DFT results

intermetallic MgZnAl₆ [Amm2, no. 38] | r2SCAN | CIE L*: 94 | CIE 1976 a* coordinate: -1 | CIELAB b* (+ yellow, − blue): -2 | CIELAB chroma C*: 2
C₁₇H₁₇ClN₂O₂ [Pc, no. 7] | r²SCAN+rVV10 | me* along b: 18 mₑ | electron effective mass along c: 26 mₑ
BaPd₄BiAs₂ (barium palladium bismuth arsenide) [P4/mmm, no. 123] | r2SCAN | real relative permittivity (n² − k²) at 633 nm: -9.1 | ε2 at 633 nm: 11
intermetallic ZrNbFe₂ [Fm-3m, no. 225] | r2SCAN | Zr 4d partial density of states at the Fermi level per eV per Zr atom: 0.59 | Nb 4d partial density of states at the Fermi level per eV per Nb atom: 0.74 | Fe 3d partial density of states at the Fermi level per eV per Fe atom: 0.57
intermetallic CaLa₂In₂ [P4/mbm, no. 127] | r2SCAN | bulk modulus B: 44 GPa
MnGa₂S₄ (manganese gallium sulfide) [Pm, no. 6] | r2SCAN | net magnetic moment μ: 0.0 μB/atom
TlPu(SO₄)₂ [C2/m, no. 12] | r2SCAN | Pu local moment: 4.49 Bohr magnetons
intermetallic MnIr₃Ga₂ [Cmmm, no. 65] | r2SCAN | bare plasma frequency ωpl: 3.59 eV | square root of the mean-square Fermi velocity: 5.41 ×10⁵ m/s | ρλ: 21.9 ×10⁻¹⁶ Ω m² | ωp,min: 2.52 eV | maximum plasma energy ħω_p: 4.07 eV | resistivity–mean free path product along the best axis: 16.5 ×10⁻¹⁶ Ω m²
InSnTe₃ (indium tin telluride) [C2/m, no. 12] | r²SCAN+rVV10 | 44 component of the elastic stiffness tensor in Voigt notation: 9.2 GPa | 55 component of the elastic stiffness tensor in Voigt notation: 7.3 GPa | 66 component of the elastic stiffness tensor in Voigt notation: 16.5 GPa | 15 component of the elastic stiffness tensor in Voigt notation: 9.8 GPa | 25 component of the elastic stiffness tensor in Voigt notation: -2.7 GPa | 35 component of the elastic stiffness tensor in Voigt notation: 2.5 GPa
Li₄TiO₄ (lithium titanium oxide) [Cmcm, no. 63] | r2SCAN | conduction-band effective mass: 8.10 mₑ
intermetallic Nb₂Ni₂Zn [P4/mbm, no. 127] | r2SCAN | density of electronic states at εF: 0.80 per eV per atom
intermetallic TiNb₇ [I4/mmm, no. 139] | r2SCAN | spectral width of the hyperbolic regime: 0.00 eV | absorptive part ε2 of the interband dielectric function averaged from 800 to 2500 nm: 30
HfTiSbAs [P-3m1] | r2SCAN | unscreened Drude plasma energy: 2.35 eV | lowest bare plasma energy over all polarisations: 1.94 eV | lowest-energy plasmon: 18.32 eV | solar energy absorption of an opaque layer: 48 % | visible light transmittance of a 10 nm film: 27 % | spectral width of the hyperbolic regime: 0.00 eV
SrCa₃V₄O₁₂ (strontium calcium vanadium oxide) [Pm, no. 6] | r²SCAN+U | bulk modulus B: 181 GPa
InTiVI₆ (indium titanium vanadium iodide) [C2, no. 5] | r²SCAN+U+rVV10 | net magnetic moment μ: 0.4 μB/atom
CdPdH₂F₈ [C2/m, no. 12] | r²SCAN+rVV10 | electron effective mass along c: 2.4 mₑ | me* along b: 3.5 mₑ
intermetallic ZrTi₄Ga₂ [Cmmm, no. 65] | r2SCAN | Vzz at the Zr nucleus: -2.97 ×10²¹ V/m² | asymmetry parameter of the electric field gradient at Zr: 0.68 | absolute value of eQV_zz/h at the zirconium nucleus: 12.6 MHz | position of the highest-frequency peak in the zirconium NQR spectrum: 3.53 MHz | Vzz at the Ga nucleus: 4.68 ×10²¹ V/m² | asymmetry parameter of the electric field gradient at Ga: 0.61
KScIn₂Cl₆ (potassium scandium indium chloride) [R-3, no. 148] | r²SCAN+rVV10 | bulk modulus B: 16 GPa
ScPSe₂S₂ [P-1, no. 2] | HSE06 | computed band gap Eg: 2.2 eV
YRh5Si2 [Immm] | r2SCAN | average volume per atom: 16 A^3/atom
Y₃NiGe₃ (yttrium nickel germanide) [C2/m, no. 12] | r2SCAN | worst-axis ρ0λ: 33.0 ×10⁻¹⁶ Ω m²
intermetallic Ta₂Nb₅Mo [I4/mmm, no. 139] | r2SCAN | worst-axis ρ0λ: 6.99 ×10⁻¹⁶ Ω m²
intermetallic Ti₄ZnBi [Cmmm, no. 65] | r2SCAN | dNN(Ti–Ti): 2.77 Å | nearest-neighbour bond length d(Ti–Zn): 2.84 Å | nearest-neighbour bond length d(Ti–Bi): 2.88 Å
YTi2Rh3 [P4/mmm] | r2SCAN | average net Bader charge per Y atom: 1.50 e | average net Bader charge per Ti atom: 1.50 e | average net Bader charge per Rh atom: -1.50 e
Sc₄Sb₃As [Cmmm, no. 65] | r2SCAN | CIE L*: 71 | CIE 1976 a* coordinate: 3 | CIELAB b* (+ yellow, − blue): -4 | CIELAB chroma C*: 5
NaHg₂TcO₄ (sodium mercury technetium oxide) [I-4m2, no. 119] | r²SCAN+rVV10 | mn* parallel to the (001) plane: 9.7 mₑ | electron effective mass along c: 4.2 mₑ
MnTi₄N₅ (manganese titanium nitride) [I4/m, no. 87] | r2SCAN | Bader volume averaged over Mn sites: 8.2 Å3 | Bader volume averaged over Ti sites: 7.6 Å3 | Bader volume averaged over N sites: 11.3 Å3
intermetallic PdPt₂Sn₄ [R-3m, no. 166] | r2SCAN | volume-normalized absorption cross section of a small nanosphere in water (400–700 nm): 14 μm²/μm³ | volume-normalized absorption cross section of a small nanosphere in water (700–1350 nm): 5.1 μm²/μm³
intermetallic NbW₁₄Mo [Cmmm, no. 65] | r2SCAN | average volume per atom: 16 A^3/atom
CaC₆ (calcium carbide) [P6₃/mmc, no. 194] | r2SCAN | electron occupation of the 2p subshell per carbon atom: 3.0 | mean energy of the filled carbon 2p states measured from the Fermi level: -7.91 eV
Ca₂MnO₃ (calcium manganese oxide) [P-3m1, no. 164] | r²SCAN+U | electron density-of-states effective mass: 1.6 mₑ | 300 K effective density of conduction-band states NC: 5e+19 cm^-3 | energy offset of the next same-spin conduction band: 0.00 eV | effective hole mass: 13 mₑ | valence-band density-of-states effective mass: 17 mₑ | hole effective density of states (Nv) at 300 K: 1.7e+21 cm^-3
Cu₃SnO₄ (copper tin oxide) [I-42m, no. 121] | r²SCAN+U | average volume per atom: 13 A^3/atom